Calculations on rutile-type RhO₂ (001) (slab thickness = 7.8 Å) with SevenNet-l3i5 (machine-learned potential) yield a surface energy of 1.6 J/m2.
Calculations on monoclinic ordered WS₁.₅Se₀.₅ (space group Cm) with r²SCAN+D3(BJ) yield a lattice constant a of 12.71 Å, a lattice constant b of 3.203 Å and a lattice constant c of 5.542 Å.
With LDA, we obtain for ilmenite CdSnO₃ (0001) (slab thickness = 9.9 Å) an electron affinity of 5.0 eV.
Calculations on tetragonal BaSnO₃ (space group I4/mcm) with PBE (remark: doubtful) yield a hole mass (harmonic mean over directions) of 0.940 m_e.